| Formula | Space group | System | Method | Remark | Result |
|---|---|---|---|---|---|
| hcp aluminum | P63/mmc | ε = +1.6% along [0001], all other strain components zero | vdW-DF3-opt1 | - | lowest optical phonon at the zone centre (negative if imaginary) 124.0 cm⁻¹ |
| Li3Y2ScS3Te3 | P31m | - | DFT (r2SCAN) | - | static permittivity 13 |
| ordered Cd0.6Zn0.4S0.8Se0.2 | R3m | - | DFT (PBEsol) | - | calculated smallest direct gap 0.688 eV |
| ZrMoS3Te | P3m1 | - | MS2 | - | net moment 0.1 μB/atom |
| Rb2LaBiS4 | P2/m | - | r²SCAN+D4 | - | calculated smallest direct gap 2.529 eV |
| ordered K0.5Rb0.5MgBi | P4mm | - | hybrid DFT (HSE06) | - | calculated band gap 0.9 eV |
| Nb2Cr3Mo | R-3m | +0.5% biaxial strain in the (0001) plane | DFT (PBEsol) | - | volume 14 Å³/atom |
| MgCdO2 | R3m | - | DFT (PBEsol) | - | lowest optical phonon at the zone centre (negative if imaginary) 86.40 cm⁻¹ |
| In2SiGeO7 | Imma | - | DFT (r2SCAN) | - | mean electronic relative permittivity 4.092; long-wavelength refractive index (mean over directions) 2.023 |
| Hf2IrNi3 | R-3m | - | SOGGA11 | - | density of states within about 0.2 eV of the Fermi level 0.833 states/eV per atom |
| ordered Cs0.25K0.25Na0.5C | Pmm2 | - | DFT (PBEsol) | doubtful | hole mass (harmonic mean over directions) 1.622 m_e |
| LuInGa2N4 | P3m1 | - | PET-OMat-S (machine-learned potential) | - | elastic constant C44 41.45 GPa; Poisson's ratio (Hill average) 0.309; longitudinal speed of sound in a polycrystal 5.389 km/s; transverse speed of sound in a polycrystal 2.835 km/s; elastic Debye temperature 390.4 K |